r²SCAN gives a Zn atom (bonded to 4 O; 3.07 Å from the defect) at an O vacancy (charge 0; the missing O was bonded to 2 In and 1 Ga; nearest metals Ga at 1.5 Å, In at 1.7 Å, In at 2.5 Å, Ga at 2.8 Å and Zn at 3.1 Å) in amorphous InGaZnO_x (In/Ga/Zn molar ratio 2/3/1) (remark: such values missed their lab check; a learned potential made the glass) a ⁶⁷Zn C_Q of -21.3 MHz and a quadrupolar asymmetry parameter ηQ of 0.88.
r2SCAN+rVV10 gives the reaction O-H* + MgCp2 → O-Mg(C5H5)* + CpH (first ligand exchange) on hydroxylated monoclinic ZrO₂(1̄11) with 2.3 singly coordinated (terminal) OH, 2.3 bridging OH and 2.3 H₂O per nm² (cell cross-section 1.33 nm² parallel to the surface) a Bader charge of the reacting H atom at the transition state of 0.47 e and a Bader charge of the reacting Mg atom at the transition state of 1.73 e.
r2SCAN+rVV10//rev-vdW-DF2 predicts that CCCHCC on the Al-precovered (14.3 atoms nm⁻²), Al/Co-terminated CoAl(110) surface (0.91 nm² of surface per periodic cell) (remark: the same calculation in rev-vdW-DF2 missed its lab check on clean surfaces; the surface itself rearranges; the slab's lower magnetic state isn't used) has a ΔEf [CH₄(g)/H₂(g) reference] of 8.98 eV and a change in adsorption energy relative to the clean surface (positive = weaker binding) of 1.50 eV.
rev-vdW-DF2 predicts that the reaction Ir(MeCp)(cod)* → Ir(MeCp)* + cod* on Ir(211) precovered with 1.1 (MeCp) per nm² (1.82 nm² cell, cod: 1,5-cyclooctadiene) (remark: this method missed its lab check on clean surfaces' barriers; DFT didn't follow the whole path) has a transition-state energy relative to the gas-phase reactant of -2.85 eV.
DD-PBE0 on HSE06 geometries gives the Ruᵢ defect in alpha-Al₂O₃ in No. 167 (charge 0, spin 1, about S6 symmetry, nucleus: O with 4 Al at 1.86 to 2.13 Å and 1 Ru at 2.22 Å, 2.22 Å from the atom with the most spin, mean of 6 alike) (remark: the ground state is unsure) an isotropic hyperfine parameter a for ¹⁷O of -35.7 MHz, an electron–nuclear dipolar coupling constant T for ¹⁷O (A∥ = A_iso + 2T) of -5.69 MHz, a ¹⁷O quadrupolar coupling constant CQ of -1.46 MHz and a site spin magnetisation (Voronoi-cell integration) of 0.065 electrons.
r²SCAN predicts that the Clᵢ defect in tetragonal WSi₂ in No. 139 (most favorable position, Cl surrounded by 2 W and 6 Si atoms) (remark: rough, from a coarse k-mesh) has a relaxation volume of 25.2 Å³.
r²SCAN predicts that the F_O-F_O complex in alpha-quartz GeO₂ (ground-state structure at each charge state q) (remark: the pair may not be bound; its two charges lie on unlike sites or axes; not checked against measurements) has an ε(0/2+) − Ev of 2.23 eV, a pressure coefficient of ε(+2/0) − EV of 32 meV/GPa and a d(EC − ET)/dp, +2/0 level of 9 meV/GPa.
TASK on r2SCAN geometries predicts that Zn2SnO4 (P4122) with Ti on 25% of the Sn sites (3.1×10²¹ cm⁻³) (periodic array of neutral dopants, at the undoped r2SCAN lattice, no spin-orbit coupling) (remark: not checked against measurements) has a conduction band velocity renormalization v/v_undoped at the nominal Fermi level for one electron per dopant (corrected for Brillouin-zone folding) of 0.93, a conduction-band unfolding weight at the nominal Fermi energy for one electron per impurity of 80 %, a Ti character of the conduction band at the Fermi level corresponding to one electron per dopant of 7.0 % and a pre-doping CB weight on the replaced atom at EF for 1 e⁻ per dopant of 6.4 %.
HSE gives interstitial Ir in α-quartz SiO2 in P3221 (charge 0, spin 1/2, about C1 symmetry, nucleus: Si with 4 O at 1.61 to 1.63 Å, 2.67 Å from the atom with the most spin) (remark: the isotropic part lacks core polarization) a ²⁹Si principal hyperfine coupling constant (smallest in magnitude) of -2.68 MHz, an intermediate-magnitude principal value of the ²⁹Si hyperfine tensor of -3.35 MHz and a largest-magnitude principal component of A(²⁹Si) of -4.89 MHz.
r2SCAN+rVV10 gives the band of the up-and-down vibration of H bonded to three W (mixed with the in-plane vibration of H bonded to three W; one mode per cell) at the reacting site after the step aniline → NHPh* + H* (aniline dissociates at a bond to H) on bare (110)-oriented W (cell covering 1.1 square nanometres) (remark: such values missed their lab check in r2SCAN+rVV10; the product may have lower forms) a harmonic frequency of 1391 cm-1 and a harmonic frequency ω of the deuterated analog (D for H) of 984 cm-1.
rev-vdW-DF2 gives HN(CH₃)₂* → CH₃NHCH₂* + H* on Co/Si-terminated CoSi₂(110) (remark: not checked against measurements) a ΔE_rxn (species adsorbed separately) of -0.07 eV.
PBE0-D3(BJ)/SMD//B3LYP-D4 gives the OH⁻/N(CH₃)₄⁺ etching of the Ge-H bond of the Ge(SiH₃)₃-H cluster (model for SiGe) in water (reactants plus 3 explicit H2O, preformed etchant complex conc. 1 M, associative mechanism, alt. to lowest path found) (remark: this method missed its lab check; rough, as a constrained structure stands in for a saddle; ωB97M-V's barriers for Ge and SiGe are far above those from measured etch rates) an activation free energy at 25 °C (largest rise from the reactants or any earlier minimum) of 125.1 kJ/mol.
r2SCAN+rVV10 gives perovskite SrZrO₃ with 1 Zr replaced by C in a supercell of 8 formula units (zero-stress geometry, space group P1, pseudocubic axes labelled so that a ≤ b ≤ c) (remark: this method missed its lab check) a soft phonon frequency for polarization along a of 237 cm-1, a polar soft-mode frequency ωSM along b of 213 cm-1, a c-axis soft-mode frequency of 210 cm-1, a relative contribution of the soft mode to the lattice dielectric constant along a of 0.09, a Δε_soft/ε_ion along b of 0.11 and a soft-mode dielectric strength normalised to the sum over all polar phonons (E ∥ c) of 0.10.
HSE predicts that Sn on Hf's site next to interstitial N in monoclinic HfO2 in P21/c (charge +2, spin 1/2, about C1 symmetry, nucleus: Hf with 7 O at 2.06 to 2.27 Å and 1 N at 2.38 Å, 2.38 Å from the atom with the most spin) has a site spin magnetisation (Voronoi-cell integration) of -0.007 electrons, a l = 1 component of the spin population in the atom's PAW sphere of -0.001 electrons and a d-projected spin magnetization within the atom's PAW sphere of -0.007 electrons.
rev-vdW-DF2 gives cyclo[C(CCH2)CHCHCHCH] adsorbed on Ni-terminated δ-Ni2Si(100) (axes b < a < c) precovered with 15.3 Si per nm² (1.05 nm² cell) (remark: the surface itself rearranges) a nearest-neighbour C_ads–Si_surf distance of 1.89 angstrom and a length of the longest C-C bond within the adsorbed species of 1.55 angstrom.
r2SCAN+rVV10 gives hexafluorobutadiene adsorbed on Si0.5Ge0.5(100)-(2×1), with one Cl on each dimer atom (intact molecule, surface coverage 0.82 nm^-2) (remark: one random arrangement of the alloy) a closest-contact distance between adsorbate C and surface Cl atoms not bonded to each other of 3.31 angstrom.
GGA-PBEsol gives the band of the scissor of NH2 bonded to Ga (2 modes per cell) at the reacting site after the step N-H* + HfCl4 → N-HfCl3* + HCl on GaN(101̄0) with all Ga on-top sites singly occupied by NH₂ and all N on-top sites by H (cell covering 1.0 square nanometres) (remark: the product may have lower forms) a mean harmonic wavenumber weighted by IR intensity of 1529 cm-1.
r2SCAN+rVV10 predicts that the reaction SiCl3CH3(g) → SiCl2CH3* + Cl* (dissociative adsorption; SiCl2CH3 goes to the C atom and Cl to the Si atom) at two bonded surface atoms (bare Si and bare C) on otherwise H-passivated 4H-SiC (112̄0) surface (calculated in a cell of 1.07 square nanometers) has a TS bond length of the new Si-C bond of 2.89 angstrom, a TS bond length of the new Cl-Si bond of 2.24 angstrom and a TS bond length of the scissile Si-Cl bond of 2.29 angstrom.
r2SCAN+rVV10 gives the reaction Co* + 2 HCl(g) + 2 PMe3(g) → Co vacancy holding 2 H + CoCl2(PMe3)2(g) at a top Co atom (originally bonded to 5 O) on unpassivated CoO(100) surface (simulation cell with a 1.42 nm² cross-section parallel to the surface) (remark: not checked against measurements; a structure isn't fully relaxed; another spin state is close in energy) an overall reaction energy per atom removed of -2.94 eV.
LAK on r2SCAN geometries predicts that a Ga atom (bonded to 4 O at 1.80 to 1.91 Å) in amorphous indium-gallium oxide (1:1 In:Ga) (quenched sample no. 8, free of defects) (remark: such values missed their lab check; a learned potential made the glass; the sign means little, as η is near 1) has a ⁷¹Ga QCC (C_Q) of -16.2 MHz.
RPBE on r2SCAN geometries predicts that the Be_N defect in cubic WN in No. 221 (remark: not checked against measurements) has a dissolution energy of Be with bulk Be and N₂ as reference states of 1.50 eV.
r2SCAN+rVV10 predicts that Hf₀.₅Zr₀.₅O₂, tetragonal, S.G. P42/nmc (epitaxially strained to the (101) plane of the polar phase at -1% biaxial strain, in its own lowest-energy orientation, single Hf₁₆Zr₁₆O₆₄ SQS) has a mean in-plane stress (tensile positive) of -4.0 GPa.
ωB97M-V/C-PCM//B3LYP-D4 gives the aqueous oxidation of the Si-H bond of SiH(CH3)2-H (a cluster model of hydrogen-rich SiC or SiCO) by H2O2 (3 additional explicit water molecules, 1 M etchant, single-step oxidation) (remark: this method missed its lab check) an activation free energy at 25 °C (largest rise from the reactants or any earlier minimum) of 151.3 kJ/mol and a log10 of the Eyring rate constant per bond (s⁻¹) at 25 °C and 1 M etchant of -13.7.
r²SCAN predicts that Os diffusion via vacancies in cubic Mo₃Al in No. 223 (occupying the Mo lattice site, associated with a missing Mo atom) has a Bader charge on Os at the saddle point of -1.91 e, an Os magnetic moment at the saddle point of 0 Bohr magnetons, a relaxation volume at the saddle point of -2.0 Å³, a minimum Os-Mo distance at the transition state of 2.49 angstrom and a minimum Os-Al distance at the transition state of 2.65 angstrom.
LDA on PBEsol geometries predicts that Ru randomly substituted for Cu in cubic Cu in No. 225 (c = 12.0/100 per lattice site) has a density of states at the Fermi level of 0.53 states/(eV atom).
HSE gives the V_Y defect in cubic Y₂O₃ in No. 206 (6-fold O-coordinated Y site, mean distance 2.28 Å, total magnetic moment 0 μB for q = -1 and 1 μB for q = -2, metastable configuration for q = -1) (remark: one charge is never the lowest (negative U); a lower electronic state was found; one charge would lose its carrier to a band) an offset ΔQ of the potential energy curve minima for charge states -1 and -2 of 2.52 amu^½ Å and a max. atomic displacement, -1/-2 of 0.15 angstrom.
r2SCAN+rVV10 gives layered hexagonal Al₀.₇₅Sc₀.₂₅N co-doped with 4.17 cat% Ca and 4.17 cat% Hf, held flat (no applied stress, one SQS realization with cell contents Al₃₂Sc₁₂Hf₂Ca₂N₄₈) an effective number of nearest neighbors of Al of 4.5, an average first-shell bond length of Al of 1.974 angstrom, an effective number of nearest neighbors of Hf of 4.8, an average first-shell bond length of Hf of 2.083 angstrom, an effective number of nearest neighbors of Sc of 4.8 and an average first-shell bond length of Sc of 2.115 angstrom.
r2SCAN+rVV10 on rescaled rev-vdW-DF2 geometries gives fluorine in-diffusion at the stepped Mo(321) surface (initial state: most stable surface site, final state: most stable subsurface site down to 2.15 Å, moving atom: the most weakly adsorbed of 6 F per cell (10.8 nm⁻²), others remain adsorbed) (remark: not checked against measurements; a lower route may have been missed) an overall energy barrier without zero-point correction of 5.27 eV.
r²SCAN predicts that an O atom (bonded to 2 In and 1 Ga; 2.56 Å from the defect) at interstitial H (charge +1; as a hydroxyl; nearest metals Ga at 2.6 Å, In at 2.7 Å, In at 2.7 Å, Ga at 3.0 Å and Zn at 3.4 Å) in InGaZnO₄ in the amorphous state (remark: such values missed their lab check; a learned potential made the glass; includes a lasting rearrangement of the glass) has a ¹⁷O quadrupolar coupling constant C_Q of 4.24 MHz and a quadrupolar asymmetry parameter ηQ of 0.77.
r²SCAN gives an H atom (neighbours Zn at 1.63 Å (which has 3 O), Zn at 1.79 Å (3 O); nearest O at 2.55 and 2.68 Å) at an O vacancy holding one H (charge -1; as H on metal; the missing O was bonded to 4 Zn; nearest metals Zn at 1.6 Å, Zn at 1.8 Å, Zn at 1.8 Å, Zn at 2.3 Å and Zn at 3.1 Å) in amorphous InGaZnO_x (In/Ga/Zn molar ratio 1/3/6) (remark: such values missed their lab check, which had only other elements; a learned potential made the glass; metals trap two of the electrons, and in HSE06 such forms are almost never as stable as charge +1) an electric quadrupole coupling constant C_Q of the ²H nucleus of 0.068 MHz and a quadrupolar asymmetry parameter ηQ of 0.29.
dielectric-dependent range-separated hybrid r2SCAN gives F_Se in free-standing puckered monolayer GeSe (remark: such values missed their lab check) an ε(0/+) − Ev of 1.08 eV, an Ec − ε(0/+) of 1.57 eV and an absolute (+1/0) transition level (vacuum level = 0) of -4.43 eV.
harmonic transition-state theory on r2SCAN+rVV10//rev-vdW-DF2 predicts that the reaction Ru(hfac)2(CO)2* → Ru(hfac)2(CO)* + CO* on Ru(0001) precovered with 12.6 Si per nm² (1.59 nm² cell, hfac: hexafluoroacetylacetonate) (remark: the same calculation in rev-vdW-DF2 missed its lab check on clean surfaces' barriers; the layer has a lower arrangement that the search missed; the surface itself rearranges; the search may have missed a lower arrangement of the layer; may be too fast, as any rise to the separated fragments isn't counted) has a log10 γ at 300 °C, γ = reaction probability per gas-surface collision of -3.4.